DFT results

[GGA-PBEsol] As1 Co1 Pd5 (P4/mmm), neutral Co-site vacancy, 28-atom supercell, referenced to the pure elements: E_form = 0.93 eV
[r²SCAN] Ag2Al5 (I4/mmm), neutral Al vacancy (next to 8 Ag and 4 Al), 35-atom cell (remark: doubtful): average DOS within approximately ±0.4 eV of the Fermi level = 0.304 states/eV per atom
[HSE] Al1 La1 Zn1 (Pnma), neutral O in an interstitial position, 24-atom supercell, referenced to the pure elements (remark: doubtful: it includes the strain energy of another functional's geometry): E_form = -4.06 eV
[HSE] Hg1 Ti1(110) slab (P4/mmm), 12.7-Å-thick slab: magnetic moment = 0.71 μB/atom